Simulation summary

| formula | space group | system | theory | remark | result | observed |
|---|---|---|---|---|---|---|
| Cd₂AsBr | R3m, #160 | isolated sheet, N = 3 layers | PBE+D3(BJ) | - | energy of cleavage 0.30 J m⁻² | - |
| ZrTa2C3 | Immm | (001) surface, 4.8 Å film | GGA-PBE | - | average DOS within approximately ±0.2 eV of the Fermi level 0.687 states/eV per atom | - |
| NaLiH$_2$ | P4/mmm | - | GGA-PBEsol | - | volume 11.1 A^3/atom | - |
| Cs$_3$Rb$_2$Ca$_2$As$_3$ | Imm2 | - | GGA-PBE | - | volume 39.3 A^3/atom | - |
| B2 cobalt aluminide(110) | - | 8.1 Å thick film | LDA | doubtful: it includes the strain energy of another functional's geometry | surface energy per unit area 2.72 J m⁻² | - |
| wurtzite magnesia(11$\bar{2}$0) | - | 8.3 Å thick film | HSE06+D3(BJ) | - | conduction band minimum below the vacuum level 2.16 eV | MgO (Fm-3m): electron affinity 1.2 eV |
| TiGeSi(001) | C2/c | 4.4 Å thick film | LDA | doubtful: it includes the strain energy of another functional's geometry | surface energy per unit area 1.87 J m⁻² | - |
| Bi2Sb2S3Te3 | Cm | - | PET-OMat-S+D3(BJ) (machine-learned potential) | - | volume 28.7 A^3/atom | - |
| MgAl$_2$(11$\bar{2}$0) | P$\bar{3}$m1 | 7.4 Å thick film | PBE+D3(BJ) | doubtful | average DOS within approximately ±0.2 eV of the Fermi level 0.536 states/eV per atom | - |
| Al$_4$SiO$_8$(001) | C2/m | 14.8 Å thick film | LDA | - | computed minimum direct band gap 2.434 eV | bulk Al4SiO8 (mullite, Pbam): band gap 7.7 eV (single crystal, 2:1-mullite) |
| inverse perovskite Ca$_3$SnO | - | - | GGA-PBEsol | - | bulk modulus 60 GPa | - |
| B2 RuAl | Pm-3m | (110) surface, 8.5 Å film | PET-OMat-S (machine-learned potential) | - | surface energy per unit area 2.10 J m⁻² | - |
| Ti$_2$Sn(11$\bar{2}$0) | P6$_3$/mmc | 7.0 Å thick film | GGA-PBEsol | - | surface energy per unit area 1.60 J m⁻² | - |
| Cs$_2$TeSe$_2$ | Cmc2$_1$ | - | PW91 | - | harmonic mean of the directional hole effective masses 1.517 m0 | - |
| Li2HgI4 | P-42m | - | PET-OMat-S (machine-learned potential) | - | elastic constant C$_{44}$ 7.41 GPa; highest Gamma-point phonon wavenumber of the calculated cell 281.4 cm⁻¹; Poisson's ratio (Voigt–Reuss–Hill average) 0.312; speed of sound (longitudinal, polycrystalline) 1.929 km/s; transverse sound velocity v$_t$ of the polycrystalline aggregate 1.008 km/s; Debye temperature from elastic constants 99.43 K | - |
| BiTeCl | P63mc | sheet, 2 layers | HSEsol | doubtful | E$_{vac}$ − E$_{VBM}$ 7.45 eV | - |
| HfTiZr$_2$O$_8$ | P$\bar{1}$ | - | SevenNet-0 (machine-learned potential) | - | formation enthalpy -3.31 eV atom⁻¹ | - |
| Cd$_2$SeTe | R3m | As on the Se site ($\mathrm{As_{Se}}$), 1/7 substitution | GGA-PBE | - | substitution energy 1.75 eV | - |
| GeSi$_3$(11$\bar{2}$0) | P3m1 | 7.7 Å thick hydrogen-passivated film | HSE06 | - | E$_{vac}$ − E$_{VBM}$ 5.25 eV | - |
| Cd$_3$Zn$_5$S$_8$ | P3m1 | Cl on the S site ($\mathrm{Cl_{S}}$) (site 4 of 8), 12.5% Cl doping | GGA-PBEsol | - | computed widest band gap in the vicinity of the Fermi level 0.388 eV; computed energy separation between the highest filled and lowest empty states 0.000 eV | - |
| tricobalt tetrasulfide (Co$_3$S$_4$) | I4$_1$/amd | Mg on the Co site ($\mathrm{Mg_{Co}}$) (6-fold site), 1/12 substitution | r²SCAN | doubtful | average DOS within approximately ±0.4 eV of the Fermi level 0.661 states/eV per atom | - |
| Ti3Cr2N5 | C2/m | (100) surface, 8.4 Å film | PET-OMat-S (machine-learned potential) | - | surface energy per unit area 2.02 J m⁻² | - |
| HgZnSeTe | R3m | In substituting for Zn, 1 in 7 | GGA-PBEsol | - | a-axis length 4.347 Å; unit-cell edge length c 21.27 Å; average of the 4 shortest interatomic distances from the doping site 2.768 Å; relative change in volume per atom 2.606 % | - |
| CdSnHg$_2$Te$_2$S$_2$ | P4/mmm | - | GGA-PBE | doubtful: it includes the strain energy of another functional's geometry | E$_{mix}$ (ref. CdSnHg$_2$Te$_4$ and CdSnHg$_2$S$_4$, both P4/mmm) 23.07 meV atom⁻¹ | - |